Simulation summary

Q: What does LAK on r2SCAN geometries give for wurtzite CdSe, space group P6₃mc (No. 186), doped with Ga at 2.78% of the Cd sites (4.9×10^20 cm^-3) (periodic array of neutral dopants, at the undoped r2SCAN+rVV10 lattice, no spin-orbit coupling) (remark: not checked against measurements)?
A: The Fermi level above the conduction band edge (undoped host with as many electrons in rigid bands) is 1.016 eV and the density of states at the Fermi level (undoped host with as many electrons in rigid bands) is 1.1e+21 per eV per cm³.